At the EAM (force field) level, intermetallic Pt4Cu3 in R3 shows a softest optical mode frequency at q = 0 (negative if unstable) of 88.25 cm-1.